formula  space group  functional  result
SrIrN  P42/mmc  DFT (r2SCAN)  imaginary part of the interband dielectric function at 3 eV 8.4; imaginary part of the interband dielectric function at 5 eV 3.4
Cs2KLuCl6  Fm-3m  r2SCAN+rVV10  normalized first moment of the occupied Lu 4f projected density of states about the VBM -2.19 eV; Cl 3p electron count per atom (filled states) 5.6; normalized first moment of the occupied Cl 3p projected density of states about the VBM -0.92 eV
Hf2TiZnN  P4/mmm  DFT (r2SCAN)  electric field gradient Vzz at N -1.66 ×10²¹ V/m²; EFG asymmetry parameter η at the N site 0.00; N NQCC (absolute value) 0.822 MHz; highest-frequency N NQR line 0.617 MHz
Sc2AlGe  P21/m  DFT (r2SCAN)  optical reflectivity R at 450 nm 45 %; optical reflectivity R at 550 nm 46 %; optical reflectivity R at 633 nm 43 %; optical reflectivity R at 650 nm 43 %
CsVOF4  Pnma  hybrid DFT (HSE06)  theoretical direct gap Eg^dir 5.51 eV; theoretical band gap with SOC 5.51 eV
RbNbSe3  Cmc21  r2SCAN+rVV10  Rb 4p electron count per atom (filled states) 6.0; rubidium 4p band centre (filled states only, Fermi level at zero) -10.97 eV; Nb 4d electron count per atom (filled states) 3.9; Se 4p electron count per atom (filled states) 4.5; selenium 4p band centre (filled states only, Fermi level at zero) -2.61 eV
Ba4CaU3O12  C2/m  r2SCAN+U  magnetization M 0.20 μB per atom
MgAg4Ga  P4/mmm  DFT (r2SCAN)  G 16.3 GPa; E-modulus 46.0 GPa; ν 0.41; crystal density 8.38 g cm⁻³; K 85.1 GPa; universal anisotropy index A^U 19
CoIn(BO3)2  R-3  r2SCAN+U  In NQCC (absolute value) 91.8 MHz; highest-frequency In NQR line 15.3 MHz; electric field gradient Vzz at B 2.80 ×10²¹ V/m²; EFG asymmetry parameter η at the B site 0.00; B NQCC (absolute value) 2.75 MHz; highest-frequency B NQR line 1.38 MHz
BiGaTeO6  P312  DFT (r2SCAN)  pressure coefficient of the band gap dE_g/dP 14.0 meV/GPa; theoretical bandgap volume deformation potential αV -2.05 eV; theoretical logarithmic volume derivative of the minimum direct bandgap -0.91 eV; K 147 GPa
Li2Ba2USe5  C2/m  r2SCAN+rVV10 shifted to the HSE06 gap  theoretical absorption edge offset above Eg 0.30 eV; direct optical absorption onset E_onset at 10 μm⁻¹ 2.99 eV; α at 589 nm (direct transitions only) 0.00 per μm; ideal PCE at 0.5 μm absorber thickness (direct transitions only) 11.2 %
C16H11OCl  P1  r2SCAN+rVV10  average Bader charge of C 0.05 e; average Bader charge of H 0.07 e; average Bader charge of O -1.21 e; average Bader charge of Cl -0.26 e